According to scalar-relativistic CCSD(T), a free pair of neutral lithium atoms (lowest-energy state found, with respect to the isolated atoms) (remark: not checked against measurements; less sure, as one determinant describes the pair poorly) has an interatomic potential energy U(r) at r = 1.3 Å of 2.590 eV. At the RPBE//r²SCAN+rVV10 level, the etch step *WO + *O → WO2(g) (the W is an adatom, and takes O from the terrace) on W(110) with 8.0 O per nm² on its terrace (1.13 nm² cell) (remark: not checked against measurements) shows a net reaction energy after product desorption of 3.85 eV, a reaction energy with the adsorbed products as the final state of 0.17 eV, a product desorption energy of 3.68 eV, a reaction energy to the most stable adsorbed product state found of -0.16 eV and a desorption energy of the gaseous product relative to its most stable adsorbed state found of 4.01 eV. According to r2SCAN, an ordered alloy with S on 1 of 8 N sites in AlN in P63mc (wurtzite structure, neutral Al8N7S cell of symmetry P3m1, in shear on (10-10) along [-12-10], other stresses relaxed) (remark: not checked against measurements; run without spin, though a magnetic state lies lower at the highest stress; earlier instabilities weren't tested) has an ideal shear strength (first maximum of the true stress) of 18.0 GPa, an engineering shear strain γm corresponding to the stress maximum of 22.8 % and a change in ideal shear strength relative to the pure host of -9.5 %. According to transition-state theory on ωB97M-V//PBE0-D3(BJ), the gas-phase reaction Mg(NHMe)2 → MgH(NHMe) + HN=CH2 (remark: not checked against measurements; the saddle lies below the separated products) has a lg(k∞/s⁻¹) at T = 200 °C of -2.1, a lg(k∞/s⁻¹) at T = 300 °C of 0.6 and a lg(k∞/s⁻¹) at T = 400 °C of 2.5. According to rev-vdW-DF2, CHC(C)CH adsorbed on Mo(111) (remark: this method missed its lab check) has an E_f (vs. CH4(g), H2(g)) of 3.41 eV. According to PBEsol on HSE06 geometries, a complex of Hf-site La and an interstitial H atom in monoclinic HfO2 in No. 14 (charge +1, spin 1/2, about C1 symmetry, nucleus: Hf with 7 O at 2.02 to 2.28 Å, 3.91 Å from the atom with the most spin) (remark: the isotropic part lacks core polarization) has an isotropic hyperfine coupling constant of ¹⁷⁷Hf of 1.27 MHz and a dipolar ¹⁷⁷Hf hyperfine coupling constant T (A∥ = a_iso + 2T) of 3.55 MHz. According to rev-vdW-DF2, OH adsorbed on Si-terminated ZrSi2(021) (axes c < a < b) has a net Bader charge of the adsorbate of -0.80 e, a ΔΦ_ads at an area of 0.92 nm² per adsorbate of -0.33 eV and an upper end of the adsorbate's harmonic vibrational spectrum of 3599 cm-1. At the r²SCAN + T-matrix and Boltzmann transport level, Al-site Fe in corundum (Al2O3) (1 × 10^20 defects per cm^3, each with charge +2 and 3 unpaired electrons, no scattering by free carriers, mean over crystal directions) (remark: this method missed its lab check on dopants that give free carriers; leaves out scattering by the defect's spin or reorientation) shows a phonon thermal conductivity at room temperature with the defect's mass mismatch but unchanged force constants of 36.4 W/m·K. According to optB86b-vdW, a 5-layer stack of WS2 in AbA BcB CaC BcB AbA stacking (anion positions in capital letters, lowest atomic plane first) (remark: not checked against measurements) has a VBM energy with the top-side vacuum level set to zero of -5.248 eV and a CBM vs. vacuum (top surface) of -4.142 eV. At the PBEsol level, rutile-phase TiO2 in which, per 8 formula units, W occupies 2 of the Ti sites and 1 Ti site is left empty (lowest-energy arrangement identified, zero stress, space group C2/m) (remark: not checked against measurements) shows a lowest optical phonon frequency ω(Γ) for the 23-atom cell with no LO-TO correction of 17 cm-1 and a Gamma-point frequency of the top optical branch (23-atom cell, nonanalytic term omitted) of 939 cm-1. At the CCSD(T)//ωB97X-D3(BJ) level, the gas-phase dissociation SnMe2I2 → SnMe2I + I (remark: not checked against measurements) shows a ΔE_diss(0 K) of 2.79 eV. At the r²SCAN ΔSCF on r²SCAN+rVV10 geometries level, a Si atom (bonded to 3 Cl, and to Ti of the surface) of intact adsorbed Si2Cl6 on bare TiN(100) (coverage 0.86 per nm²) (remark: not checked against measurements; partly dissociated, with a bond stretched by over 18%) shows a binding-energy shift ΔEB of the Si 2p3/2 level from that of Si bound to 3 Cl and one Si in gaseous Si2Cl6 after addition of the adsorbate-free surface's work function φ of -4.77 eV, an initial-state part of the Si 2p3/2 XPS chemical shift relative to silicon with 3 Cl and one Si as bonded neighbors in Si2Cl6 vapor (work function of the surface before adsorption added) of -2.32 eV and a final-state contribution ΔE_final to the Si 2p3/2 BE shift from Si bonded to 3 Cl and Si in gaseous Si2Cl6 (vacuum-referenced by adding the adsorbate-free surface's work function) of -2.45 eV.